r²SCAN+U predicts that SrMn₂O₃ in Immm has a volumetric mass density of 5.18 g/cc and an energy above the convex hull of competing phases of -3 meV per atom. r²SCAN+rVV10 predicts that Cs2NaAu3As2 in R-3m has a ΔE_f of -0.52 eV atom⁻¹. r2SCAN meta-GGA gives Na₃MgNbO₅ in P1̄ an average volume per atom of 11.3 Å3/atom. DD-r²SCANH with spin-orbit coupling predicts that LaAuO₃ in Pbcm has a difference between the lowest direct and fundamental band gaps (E_dir − E_g) in DD-r2SCANH of 0.00 eV. DFT (PBE) predicts that TiIr7B in P4/nmm has an average volume per atom of 13.9 Å3/atom. r²SCAN+rVV10 predicts that Rb₂MoCl₄ in I4/mmm has a volumetric mass density of 3.12 g/cc, an energy above the convex hull of competing phases of 20 meV per atom and a cohesive energy (E_coh) of 3.65 eV atom⁻¹. r²SCAN+U predicts that Ti₃O₄ in I4₁/a has a magnetization M of 0.00 μ_B/atom. r²SCAN+rVV10 gives Fr₃Sb₂Cl₉ in P6̄m2 a ΔE_f of -1.64 eV atom⁻¹.